Calculated properties

Measurements on BiTaO4 (phase not stated) find a band gap of 2.7 eV.
Task: estimate the GW (G0W0@PBE) result for BiTaO<sub>4</sub> (Cmmm).
Answer: theoretical electronic band gap 2.80 eV

When unstrained AlN (hexagonal, P63mc) is measured, the band gap is 6.3 eV.
Q: What does hybrid DFT (HSE06) give for w-AlN (under uniaxial strain of -1.6% in the [0001] direction)?
A: The theoretical electronic band gap is 5.34 eV.

Q: What does r2SCAN0 give for LuScTa<sub>2</sub>O<sub>8</sub> (P2)?
A: The theoretical electronic band gap is 6.93 eV.

Q: What does DFT (PBEsol) give for MnNi<sub>2</sub>Sb (P4<sub>2</sub>/mmc) (remark: not the ground state)?
A: The theoretical electronic band gap is 0.00 eV.

Task: estimate the GLLB-SC result for a sheet of GeS.
Answer: theoretical electronic band gap 2.20 eV

Q: What does PBE+D3 give for LiAgCl<sub>2</sub> (R-3m)?
A: The theoretical electronic band gap is 2.46 eV.

In the lab, Mg0.5Zn0.5O (alloy) shows a band gap of 4.5 eV (film, metastable solid solution).
Q: What does PBE0@PBE give for ordered Mg<sub>0.5</sub>Zn<sub>0.5</sub>O (R-3m) (biaxially strained by -4.5% in the (0001) plane)?
A: The theoretical electronic band gap is 5.47 eV.

Q: What does HSE06@PBE give for ordered Ge<sub>0.5</sub>Si<sub>0.5</sub>O<sub>2</sub> (C222<sub>1</sub>)?
A: The theoretical electronic band gap is 6.09 eV.

Q: What does DFT (LDA) give for Pb<sub>2</sub>InNbO<sub>6</sub> (Amm2) ((100)-plane biaxial strain: +2%, cell clamped out of plane)?
A: The theoretical electronic band gap is 2.34 eV.

Task: estimate the B3PW91 result for ordered Cs<sub>0.5</sub>Rb<sub>0.5</sub>I (P-3m1) (constrained to the CsRbBr<sub>2</sub> lattice).
Answer: theoretical electronic band gap 5.81 eV

Task: estimate the DFT (r2SCAN) result for Ru4GeSi3 (R3) (-1.5% uniaxial strain along [0001]).
Answer: theoretical electronic band gap 0.23 eV

Task: estimate the DFT (PBE) result for Li2NiW2O8 (P-1) (+1% biaxial strain in the (010) plane).
Answer: theoretical electronic band gap 1.07 eV

Q: What does DFT (LDA) give for LaYGeI2 (R3m) (+3% biaxial strain in the (0001) plane, other dimensions held)?
A: The theoretical electronic band gap is 0.39 eV.

Q: What does SCAN give for FeCl<sub>3</sub> (Pm-3m)?
A: The theoretical electronic band gap is 1.06 eV.

Task: estimate the vdW-DF-cx result for Al<sub>2</sub>NP (R3m) (biaxially strained by -2.4% in the (0001) plane).
Answer: theoretical electronic band gap 0.00 eV

Q: What does hybrid DFT (HSE06) give for a sheet of HfSe2?
A: The theoretical electronic band gap is 1.19 eV.